| crystal | space group | case | theory | remark | WF [eV] |
|---|---|---|---|---|---|
| Mo₄W₂Nb₃(101̄0) surface | No. 164 | 15.5 Å thick layer | r2SCAN+SOC | - | 3.9 |
| Pd₂PtHf(001) surface | No. 63 | 4.6 Å thick layer | r2SCAN+SOC | - | 4.9 |
| Ba2FeBiO6 | Fm-3m | (110) surface, 11.7 Å film | r2SCAN+rVV10 | not the ground state | 4.8 |
| Y₃CBi(101) surface | No. 127 | 7.9 Å thick layer | r²SCAN | - | 2.9 |
| Mo₃Nb₂(100) surface | No. 12 | 12.9 Å thick layer | GGA-PBEsol | - | 3.7 |
| Nb₃Ti₃Zr | - | (001) slab, ~15 Å thick, indexed on the ordered crystal's axes, outermost Zr replaced by Ta | HSE | - | 3.7 |
| Mn2Zr2CGe2 | I4/mmm | (100) surface, 9.5 Å film | LDA | doubtful | 4.0 |
| NiLa₂(110) surface | No. 12 | 3.5 Å thick layer | r²SCAN | - | 2.3 |